| crystal | theory | remark | result |
|---|---|---|---|
| HfPdSn (110)/CaF2 (110) heterojunction | r²SCAN+rVV10 with HSE06 band edges | - | Ev(HfPdSn) - Ev(CaF2) 6.77 eV; Ec(HfPdSn) - Ec(CaF2) -2.14 eV |
| AgGaS2 (110)/ZnSiAs2 (110) heterojunction, lattice match 2 | r²SCAN+rVV10 with HSE06 band edges | this method missed its lab check | Ev(AgGaS2) - Ev(ZnSiAs2) -0.88 eV; Ec(AgGaS2) - Ec(ZnSiAs2) -0.31 eV |
| F-43m AlAs(110) on I-42d CuAlSe2(110) | DFT-HSE06 | - | Ev(AlAs) - Ev(CuAlSe2) 0.24 eV |
| LiOH (001)/Cu3TaS4 (100) heterojunction | r²SCAN+rVV10 with HSE06 band edges | - | Ev(LiOH) - Ev(Cu3TaS4) -2.12 eV; Ec(LiOH) - Ec(Cu3TaS4) 1.22 eV |
| Ibam Ba2ZnSb2(110) on Fm-3m SrF2(111) | r²SCAN+rVV10 with HSE06 band edges | - | Ev(Ba2ZnSb2) - Ev(SrF2) 6.90 eV; Ec(Ba2ZnSb2) - Ec(SrF2) -1.56 eV |
| Ca2Sn (001)/SrHCl (001) heterojunction | r²SCAN+rVV10 with HSE06 band edges | - | Ev(Ca2Sn) - Ev(SrHCl) 4.43 eV; Ec(Ca2Sn) - Ec(SrHCl) -0.24 eV |
| P-4m2 InGaAs2(001) [zincblende (100)] on F-43m InP(100), fit 2 | r²SCAN+rVV10 | not checked against measurements | Ev(InGaAs2) - Ev(InP) 0.42 eV; Ec(InGaAs2) - Ec(InP) -0.39 eV |
| R-3m BaGeF6(10-10) on Fd-3m C(100) | r²SCAN+rVV10 with HSE06 band edges | - | Ev(BaGeF6) - Ev(C) -4.05 eV; Ec(BaGeF6) - Ec(C) -0.80 eV |
| F-43m SiGe(110) on P-4m2 AlInP2(112) [zincblende (110)], fit 2 | r²SCAN+rVV10 with dielectric-dependent hybrid r²SCAN band edges | not checked against measurements | Ev(SiGe) - Ev(AlInP2) 1.03 eV; Ec(SiGe) - Ec(AlInP2) -0.32 eV |
| Cmcm MgTi2O5(110) on I23 Bi12GeO20(100) | r²SCAN+rVV10 with HSE06 band edges | - | Ev(MgTi2O5) - Ev(Bi12GeO20) -0.41 eV |
| PrSF (001)/Ba4Sb2O (001) heterojunction | r²SCAN+rVV10 with HSE06 band edges | 4f levels left out | Ev(PrSF) - Ev(Ba4Sb2O) -2.88 eV; Ec(PrSF) - Ec(Ba4Sb2O) -1.76 eV |
| CaMoO4 (101)/SnWO4 (110) heterojunction | r²SCAN+rVV10 with HSE06 band edges | - | Ev(CaMoO4) - Ev(SnWO4) -1.05 eV; Ec(CaMoO4) - Ec(SnWO4) 1.99 eV |
| Bi2TeO6 (010)/Sr3Ti2O7 (001) heterojunction | r²SCAN+rVV10 with HSE06 band edges | - | Ev(Bi2TeO6) - Ev(Sr3Ti2O7) -0.33 eV; Ec(Bi2TeO6) - Ec(Sr3Ti2O7) -0.81 eV |
| AgAlSe2 (110)/MgGeP2 (110) heterojunction | r²SCAN+rVV10 | not checked against measurements | Ev(AgAlSe2) - Ev(MgGeP2) -0.16 eV; Ec(AgAlSe2) - Ec(MgGeP2) -0.07 eV |
| ZnTe (100)/CdSnP2 (100) heterojunction, lattice match 3 | r²SCAN+rVV10 with HSE06 band edges | not checked against measurements | Ev(ZnTe) - Ev(CdSnP2) 0.49 eV; Ec(ZnTe) - Ec(CdSnP2) 1.33 eV |
| BaSi2O5 (100)/MgTiO3 (0001) heterojunction | r²SCAN+rVV10 with HSE06 band edges | - | Ev(BaSi2O5) - Ev(MgTiO3) -0.98 eV; Ec(BaSi2O5) - Ec(MgTiO3) 0.43 eV |
| R-3m NaLuS2(10-11) on P63mc CdS(11-20) | r²SCAN+rVV10 with HSE06 band edges | - | Ev(NaLuS2) - Ev(CdS) -0.13 eV; Ec(NaLuS2) - Ec(CdS) 0.92 eV |
| tetragonal GeO2 (101)/SrMoO4 (101) heterojunction | r²SCAN+rVV10 with HSE06 band edges | - | Ev(GeO2) - Ev(SrMoO4) -0.24 eV; Ec(GeO2) - Ec(SrMoO4) -1.68 eV |
| TlSbTe2 (0001)/Si (111) heterojunction | r²SCAN+rVV10 with HSE06 band edges | - | Ev(TlSbTe2) - Ev(Si) 0.00 eV |
| AlInAs2 (100) [zincblende (110)]/CuAlTe2 (110) heterojunction | DFT-HSE06 | not checked against measurements | Ev(AlInAs2) - Ev(CuAlTe2) -0.21 eV; Ec(AlInAs2) - Ec(CuAlTe2) -0.91 eV |
| SrSnO3 (010)/SrTiO3 (100) heterojunction | r²SCAN+rVV10 | this method missed its lab check | Ev(SrSnO3) - Ev(SrTiO3) -0.39 eV; Ec(SrSnO3) - Ec(SrTiO3) 0.02 eV |
| AlAs (110)/Ag2GeS3 (100) heterojunction | r²SCAN+rVV10 with HSE06 band edges | - | Ev(AlAs) - Ev(Ag2GeS3) 0.58 eV; Ec(AlAs) - Ec(Ag2GeS3) 0.94 eV |
| Al6Ge5 (10-11)/YTaO4 (001) heterojunction | r²SCAN+rVV10 with HSE06 band edges | - | Ev(Al6Ge5) - Ev(YTaO4) 4.97 eV; Ec(Al6Ge5) - Ec(YTaO4) 0.15 eV |
| Ge3N4 (10-10)/CdSnP2 (110) heterojunction | r²SCAN+rVV10 with HSE06 band edges | - | Ev(Ge3N4) - Ev(CdSnP2) -1.50 eV; Ec(Ge3N4) - Ec(CdSnP2) 1.13 eV |
| CuCrO2 (11-20)/BeO (10-10) heterojunction | r²SCAN+rVV10 with HSE06 band edges | - | Ev(CuCrO2) - Ev(BeO) 2.97 eV; Ec(CuCrO2) - Ec(BeO) -3.36 eV |
| WS2 (0001)/SnNb2O6 (100) heterojunction | r²SCAN+rVV10 with HSE06 band edges | - | Ev(WS2) - Ev(SnNb2O6) 0.14 eV; Ec(WS2) - Ec(SnNb2O6) -0.84 eV |
| R-3 La4Ti3O12(01-12) on P42/mnm MgF2(101) | r²SCAN+rVV10 with HSE06 band edges | - | Ev(La4Ti3O12) - Ev(MgF2) 2.26 eV; Ec(La4Ti3O12) - Ec(MgF2) -2.88 eV |
| ZnSiAs2 (110)/BaF2 (110) heterojunction | r²SCAN+rVV10 with HSE06 band edges | - | Ev(ZnSiAs2) - Ev(BaF2) 3.60 eV; Ec(ZnSiAs2) - Ec(BaF2) -3.55 eV |
| Fm-3m Rb2PbCl6(110) on F-43m BN(110) | r²SCAN+rVV10 with HSE06 band edges | - | Ev(Rb2PbCl6) - Ev(BN) -0.80 eV; Ec(Rb2PbCl6) - Ec(BN) -4.31 eV |
| Bi2O2Se (103)/orthorhombic BaTiO3 (010) heterojunction | r²SCAN+rVV10 with HSE06 band edges | - | Ev(Bi2O2Se) - Ev(BaTiO3) 1.70 eV |
| CuInSe2 (110)/GaAs (110) heterojunction | DFT-HSE06 | - | Ev(CuInSe2) - Ev(GaAs) -0.21 eV |
| Pnma SrCO3(101) on Fd-3m C(100) | r²SCAN+rVV10 with HSE06 band edges | - | Ev(SrCO3) - Ev(C) -2.49 eV; Ec(SrCO3) - Ec(C) -1.40 eV |